An O atom (bonded to 1 In, 1 Ga and 1 Zn; 2.84 Å from the defect) at an O vacancy (charge 0; the missing O was bonded to 3 In and 1 Zn; nearest metals In at 1.7 Å, Zn at 1.7 Å, In at 2.3 Å, In at 2.6 Å and Ga at 3.6 Å) in amorphous form of InGaZnO₄ was studied in LAK on r2SCAN geometries (remark: such values missed their lab check; a learned potential made the glass), where its quadrupole coupling C_Q of ¹⁷O equals 4.79 MHz.